First-principles data

1. H loss from adsorbed MoO(NH3)(OH) to give MoO2(NH3)* and H* on β-Mo2N(001) with Mo/N termination: harmonic transition-state theory on optB88-vdW//rev-vdW-DF2 (remark: the same calculation in rev-vdW-DF2 missed its lab check on barriers) base-10 logarithm of the forward reaction rate constant in s⁻¹ at 200 °C 6.1, base-10 logarithm of the forward reaction rate constant in s⁻¹ at 300 °C 7.3, base-10 logarithm of the forward reaction rate constant in s⁻¹ at 400 °C 8.2, lg(k_rev/s⁻¹) at 300 °C, site-normalised, unit coverages 0.9
2. thin-film stack with amorphous Al2O3 over amorphous SiO2, at interface 2: TASK (remark: one small model of the interface; the same calculation in HSE06 missed its lab check) valence-band-edge difference, amorphous Al2O3 minus amorphous SiO2 0.61 eV, conduction band edge offset between amorphous Al2O3 and amorphous SiO2 (positive when the Al2O3 edge is lower) 1.77 eV
3. Te-doped anatase TiO2 (3 Te replacing Ti per 8 f.u.), space group P1, single quasi-random configuration, referred to ideal anatase axes with a ≤ b, one domain at 0 K, cell clamped at its stress-free size and shape: PBEsol (remark: the same calculation in r2SCAN+rVV10 missed its lab check; the anatase cell is partly reconstructed; the cell is polar, so this may be a frozen ferroelectric's response) static relative permittivity εr (lowest principal value) 22.2, middle eigenvalue of the static dielectric tensor 30.0, largest principal zero-frequency dielectric constant 51.6
4. amorphous Ga-Zn-O with Ga:Zn = 1:1, Ga atom (bonded to 5 O; 3.35 Å from the defect) at an O vacancy holding one H (charge +1; as H on metal; the missing O was bonded to 2 Ga and 2 Zn; nearest metals Zn at 1.8 Å, Zn at 2.0 Å, Ga at 2.5 Å, Zn at 3.0 Å and Ga at 3.0 Å): r2SCAN (remark: such values missed their lab check; a learned potential made the glass) NQCC C_Q for Ga-71 -25.7 MHz, ηQ 0.24
5. reaction 19/12 TiSi2(s) + TiCpCl3(g) → 19/6 SiC(s) + 11/6 TiC(s) + 3/4 TiCl4(g) + 5/2 H2(g): rev-vdW-DF2 (remark: this method missed its lab check, putting depositions too far uphill) ΔE_elec of reaction -2.31 eV, reaction free energy ΔG(T = 200 °C, pi = 1 bar for each gas) -3.86 eV, reaction free energy ΔG(T = 300 °C, pi = 1 bar for each gas) -4.05 eV, reaction free energy ΔG(T = 400 °C, pi = 1 bar for each gas) -4.25 eV
6. gas-phase dissociative electron attachment e⁻ + MgH(iPr) → MgH + iPr⁻: CCSD(T)//ωB97X-D3(BJ) (remark: not checked against measurements) thermochemical onset at 0 K 2.45 eV
7. Cu2HfIn (Fm-3m, No. 225), crystal structure from r2SCAN: r2SCAN + Boltzmann transport with a constant relaxation time (remark: this method missed its lab check on Hall coefficients for a constant mean free path) ordinary RH at 295 K (low-field limit, negative if electron-like) -2.44 ×10⁻¹⁰ m³/C
8. bare, unpassivated amorphous InGaZnO4, surface O atom (bonded to H, Ga and In; donating an H bond to O; 0.3 Å below the adsorbate-free surface's top heavy atom) beside reacted HCl (split into Cl (on Zn) and H (on O)), surface concentration Γ = 0.86 nm⁻²: PBEsol ΔSCF on r2SCAN+rVV10 geometries (remark: its lab check passed, but had no case like this; one small patch, and a learned potential made the glass; other products may be lower) O 1s core-electron binding energy (CEBE) from the adsorbate-free substrate's vacuum level on a scale anchored to one measured line 538.24 eV, ΔEB(O 1s) relative to the substrate line 2.15 eV
9. one Ir adatom on strained Mo(110) (εxx = εyy = +1.5%): PBEsol (remark: the same calculation in r2SCAN+rVV10 missed its lab check on metal adatoms) ΔE_ads from the free atom (negative = exothermic) -8.195 eV
10. 0°-aligned WS2/WS2 bilayer with both layers on AbA sites, biaxially strained by +1%, stacking written from the bottom layer up, anion sites capitalized: rev-vdW-DF2 (remark: not checked against measurements; sensitive to the choice of valence shells) total energy referenced to the AbA BcB-stacked structure 70.81 meV per unit cell, spacing of the atomic planes bounding the van der Waals gap 3.646 angstrom
11. aqueous oxidation of the Si-Si bond of SiH3-SiH3 (a cluster model of silicon) by H2O2 with HCl, 3 extra waters included explicitly, relative to the preassociated etchant at 1 M, single-step oxidation path: DLPNO-CCSD(T)/CBS//B3LYP-D4 plus ωB97M-V/SMD solvation (remark: this method missed its lab check) free energy of activation ΔG_act (25 °C, max. rise from reactants or any prior minimum) 134.0 kJ mol⁻¹, log10 of the Eyring rate constant per bond (s⁻¹) at 25 °C and 1 M preassociated etchant -10.7
12. the gas-phase dissociation ICl⁻ → I⁻ + Cl: ωB97M-V//ωB97X-D3(BJ) (remark: not checked against measurements) fragmentation energy at 0 K 1.60 eV
13. the gas-phase reaction Mo(O)HBr2 → MoOBr + HBr: transition-state theory on CCSD(T)//PBE0-D3(BJ) (remark: not checked against measurements; the saddle lies below the separated products; a large T1 diagnostic; the products need a change of spin) log10 k_uni (s⁻¹) in the high-pressure limit at 200 °C -11.3, log10 k_uni (s⁻¹) in the high-pressure limit at 300 °C -6.9, log10 k_uni (s⁻¹) in the high-pressure limit at 400 °C -3.8
14. elementary step cyclo[CH(CH3)CH2CH2CH2CH2]* → cyclo[C(CH3)CH2CH2CH2CH2]* + H* on the Pt(111) surface: optB88-vdW//rev-vdW-DF2 (remark: not checked against measurements) surface reaction energy ΔE, each adsorbate in its own cell 0.07 eV
15. clean W(110) surface, reaction [C2H5O]* + HfCp2Me2 → Me* + [C2H5O]Hf(C5H5)2Me (HfCp2Me2 = bis(cyclopentadienyl)dimethylhafnium) at a full inhibitor layer of ethanol (bound by EtOH → C2H5O* + ½ H2; 6.7 per nm²), less one molecule per cell,, at a gas pressure of 10 Pa, in a 1.48 nm² simulation cell: transition-state theory on optB88-vdW//r2SCAN+rVV10 (remark: not checked against measurements; the reference layer relaxed to a lower form; the separated products may be too high; with estimated vibrations) Ea for desorption of the gaseous product (Arrhenius, 250 °C) 1.31 eV, lg(k_des/s⁻¹) for gaseous product desorption, T = 250 °C 8.7
16. amorphous Ga-Zn-O with Ga:Zn = 1:2, O atom (bonded to 1 Ga and 2 Zn; 1.58 Å from the defect) at interstitial H (charge -1; as a hydroxyl; nearest metals Zn at 2.4 Å, Ga at 2.4 Å, Zn at 2.4 Å, Zn at 2.7 Å and Zn at 2.7 Å): r2SCAN (remark: such values missed their lab check; a learned potential made the glass; metals trap two of the electrons, and in HSE06 such forms are almost never as stable as charge +1) ¹⁷O quadrupole coupling constant (C_Q) 3.57 MHz, ηQ 0.82
17. xenon–tungsten neutral-atom pair in isolation, most stable electronic state found, E = 0 for the dissociated atoms: scalar-relativistic LDA (remark: not checked against measurements) interaction energy ΔE_int at 0.9 Å 491.5 eV, interaction energy ΔE_int at 1 Å 315.4 eV, interaction energy ΔE_int at 1.1 Å 205.9 eV
18. LuRh3B2 (P6/mmm): RPBE + Boltzmann transport (remark: the same calculation in r2SCAN missed its lab check; the mean free path is too short for Boltzmann transport to be reliable) ρph along the a axis at 295 K 93.8 μΩ-cm, c-axis phonon-limited resistivity at 295 K 16.5 μΩ-cm, ρph,avg at 295 K (average over directions) 36.6 μΩ-cm
19. reactant complex (RC) for the insertion reaction AlH(CH3)2 + SiH2 → AlH(SiH2CH3)(CH3) in the gas phase, singlet spin state: ωB97M-V//ωB97X-D3(BJ) (remark: not checked against measurements) enthalpy at 298 K with respect to the infinitely separated reactants -179.2 kJ mol⁻¹
20. 4H-SiC(000-1) with bilayer-height steps and H termination away from the reaction site, reaction SiH2(g) → SiH2* (addition to dangling bonds; the Si atom bridges the two sites) at two neighbouring atoms of a step's edge (bare Si and bare Si), surface cell area 2.62 nm²: RPBE//r2SCAN+rVV10 (remark: not checked against measurements; a structure isn't fully relaxed; its electronic state is in doubt) reaction energy relative to the separated reactants -3.64 eV
21. P-doped amorphous SiO2 (PSG) with eight Si atoms for every P atom (simulation cell Si32P4O74), one H2 molecule, most favorable site in one cell, center to nearest glass atom 2.97 Å before insertion, shortest contact after insertion 2.61 Å for H–O: PBE0-D3(BJ) on r2SCAN+rVV10 geometries (remark: not checked against measurements; the glass is a bond-switching model) E_sol (vs. free gas, < 0 if bound) -0.14 eV
22. gaseous Zr(NEt2), name: (diethylamido)zirconium: ωB97M-V//ωB97X-D3(BJ) (remark: a ground state's spin is unsure) 2S+1 (ground state) 2
23. Pb2BiAuTe2S3 (Pmmn), r2SCAN structure, axes a < c < b: r2SCAN+SOC + Boltzmann transport with a constant mean free path (remark: not checked against measurements; without dispersion, so weakly bound layers or chains may lie too far apart) orbital MR (B ⊥ I, Bλ = 100 T nm, three-axis average) 3.2 %, orbital MR (B ⊥ I, Bλ = 1000 T nm, three-axis average) 120 %, ordinary (orbital) longitudinal magnetoresistance averaged over three axes at a field–mean-free-path product of 100 T nm 0.54 %, ordinary (orbital) longitudinal magnetoresistance averaged over three axes at a field–mean-free-path product of 1000 T nm 7.5 %
24. dissociation of adsorbed SiBrCl2 into SiBrCl* and Cl* on Si-terminated TaSi2(10-12): optB88-vdW//rev-vdW-DF2 (remark: not checked against measurements) surface reaction energy ΔE, each adsorbate in its own cell -0.17 eV
25. InGaZnO4 (R3m) containing 1.4×10²¹ cm⁻³ of Hf_Ga defects (11.1% of Ga sites), Ga and Zn on separate crystal planes, periodically arranged neutral dopants, cell fixed to the undoped r2SCAN one, spin-orbit interaction omitted: TASK on r2SCAN geometries (remark: not checked against measurements) rms electron–defect scattering matrix element of the dopant multiplied by supercell volume Ω, for q = 0.73 Å⁻¹ at 1.51 eV from the conduction band edge 48 eV Å³
26. reaction cyclo[CH(SiI)CHCHCHCH]* → cyclo[CH(Si)CHCHCHCH]* + I* on Si-terminated TiSi(210) (axes b < c < a): optB88-vdW//rev-vdW-DF2 (remark: not checked against measurements) surface reaction energy ΔE, each adsorbate in its own cell 0.29 eV
27. hydroxylated α-cristobalite SiO2(101) with 4.9 single silanols per nm², reaction O-H* + Zr(NMe2)4 → O-Zr(NMe2)3* + HNMe2 (first ligand exchange), surface cell area 1.63 nm²: HSE06-D3(BJ)//r2SCAN+rVV10 (remark: not checked against measurements) adsorption energy of the reactant before it reacts (negative values mean binding) -1.15 eV, reaction energy with both reactants and products at infinite separation -1.78 eV, reaction energy at the most stable site found, from separated reactants to separated products -1.94 eV, reaction energy ΔE, separated reactants → adsorbed products (before desorption) -2.61 eV, desorption energy E_des (gaseous product) 0.83 eV
28. gas-phase reaction HfCl4(NMe3) → HfCl4 + NMe3: a collision-limit estimate on PBE0-D3(BJ) (remark: not checked against measurements) log10 of the upper-bound first-order rate constant (s⁻¹) in the high-pressure limit at 200 °C 8.2, log10 of the upper-bound first-order rate constant (s⁻¹) in the high-pressure limit at 300 °C 10.0, log10 of the upper-bound first-order rate constant (s⁻¹) in the high-pressure limit at 400 °C 11.3
29. dissociation of gaseous GeCl2Br2⁺ into GeClBr2 and Cl⁺: ωB97M-V//ωB97X-D3(BJ) (remark: not checked against measurements) fragmentation energy at 0 K 6.16 eV
30. CH3N(CH3)CH2CH2NCH2 adsorbed on Si-terminated CoSi2(111): r2SCAN+rVV10//rev-vdW-DF2 (remark: the same calculation in rev-vdW-DF2 missed its lab check on binding energies) harmonic Gibbs free energy of adsorption at 10 Pa and 200 °C -0.72 eV, harmonic Gibbs free energy of adsorption at 10 Pa and 300 °C -0.39 eV, harmonic Gibbs free energy of adsorption at 10 Pa and 400 °C -0.06 eV
31. (C2H5)C5H5(a) → (C2H5)C5H4(a) + H(a) on ruthenium (10-15), EtCpH: 1-ethylcyclopentadiene: rev-vdW-DF2 (remark: this method missed its lab check) activation energy from the adsorbed reactant 0.53 eV, apparent activation barrier, referenced to the gas-phase reactant -2.51 eV
32. GaAl7N8 (Cm, No. 8), iron-on-gallium substitution, ordered alloy: DD-RSH-CAM shortest Fe–N bond length, q = +1 1.92 angstrom, Δr(Fe) from the lattice site, q = +1 0.05 angstrom, shortest Fe–N bond length, q = 0 1.96 angstrom, Δr(Fe) from the lattice site, q = 0 0.01 angstrom, shortest Fe–N bond length, q = -1 2.04 angstrom, Δr(Fe) from the lattice site, q = -1 0.02 angstrom